Calculated properties

We ran PBEsol ΔSCF on r2SCAN+rVV10 geometries on a C atom (bonded to H and 2 C, and to Al of the surface; one of 2 alike) of intact adsorbed MgCp2 on clean (0001)-oriented α-Al₂O₃ surface (surface coverage 0.73 nm⁻²) (remark: not checked against measurements; partly dissociated, with a bond stretched by over 18%) and found that its ΔE_B(C 1s) relative to C bound to H, 2 C and Mg in the free Mg(C5H5)2 molecule is -0.93 eV. We ran HSE06 on Mg-Nb co-doped wurtzite GaN with 33.3% Mg and 16.7% Nb on the cation sites (fully relaxed, single Ga₂₄Mg₁₆Nb₈N₄₈ SQS) (remark: not checked against measurements) and found that its static dielectric constant perpendicular to c at fixed strain is 10.94 and its low-frequency dielectric constant for E ∥ c, clamped cell is 13.11. When Cu adatom on free-standing graphene with a 21.8° tilt grain boundary of pentagon-heptagon pairs (adsorption minimum, periodically repeated 96-atom sheet) is calculated with r2SCAN+rVV10, the adatom-side work function is 4.26 eV. When the Rhᵢ defect in baddeleyite-type hafnium(IV) oxide (N↑ − N↓ equivalent to 1 μB at q = +4 and 0 μB at q = +3) is calculated with r²SCAN (remark: an unsure charge correction; one charge would lose its carrier to a band; the host also self-traps holes; such energies were too low in their lab check), the vertical excitation energy from the VBM to the defect level, initial charge state +4 is 0.49 eV.